crystal & symmetry & case & method & average nearest-neighbor distance ⟨d$_{NN}$⟩ [angstrom] & film thickness t from the outermost nuclear positions [angstrom] & minimum atomic pair distance r$_{min}$ [angstrom] \\
\hline
HfO2 & Pca21 & (010) surface, 15.1 Å film & GGA-PBE & 2.063 & 14.35 & 1.961 \\
HfZrN$_{2}$(11-20) slab & P-6m2, hexagonal & 9.4 Å thick & GGA-PBEsol & 2.169 & 7.857 & 2.067 \\
MgZnO$_{2}$(11-20) slab & P3m1, trigonal & 8.2 Å thick & GGA-PBE & 1.942 & 6.627 & 1.885 \\
white tin (elemental tin) & - & (1 0 1) slab, 11.3 Å thick & GGA-PBE & 2.973 & 8.490 & 2.964 \\